An O atom (bonded to 4 Al at 1.82 to 1.99 Å; 4.8 Å from the defect's centre; 1.6 Å into the amorphous Al2O3 from the interface) at an O vacancy with added 2 F (charge 0; 1.8 Å into the amorphous Al2O3 from the interface) in a stack of amorphous SiO2 with an amorphous Al2O3 overlayer was studied in HSE06 ΔSCF (remark: atoms' shifts narrowly missed their lab check; one small model of the interface; includes a wider rearrangement of the stack), where its O 1s binding energy shift relative to the average inside the defect-free amorphous Al2O3 equals 0.35 eV.
Within r2SCAN ΔSCF on HSE06 geometries, an O atom (bonded to 3 Zn at 1.92 to 2.09 Å and 1 In at 2.10 Å; 2.9 Å from the defect's centre; 0.2 Å into the amorphous InGaZnO4 from the interface) at an O vacancy with added F (charge +1; 0.9 Å into the amorphous InGaZnO4 from the interface) in a stack of amorphous InGaZnO4 with an amorphous HfO2 overlayer (remark: atoms' shifts narrowly missed their lab check; one small model of the interface; includes a wider rearrangement of the stack) is found to have an EB(O 1s, with defect) − EB(O 1s, same atom without defect) of 0.73 eV.